low-density amorphous structure of InGaZnO4 at 5.53 grams per cubic centimetre, 24 Zn atoms, defect-free, quenched sample 3 by HSE06 on r²SCAN geometries (remark: such values missed their lab check; a learned potential made the glass) → mean size of the quadrupole coupling C_Q of ⁶⁷Zn (over all) 27.7 MHz, mean size of the quadrupole coupling C_Q of ⁶⁷Zn (over the 3 bonded to 3 O) 53.4 MHz, mean size of the quadrupole coupling C_Q of ⁶⁷Zn (over the 17 bonded to 4 O) 24.5 MHz, mean size of the quadrupole coupling C_Q of ⁶⁷Zn (over the 4 bonded to 5 O) 21.8 MHz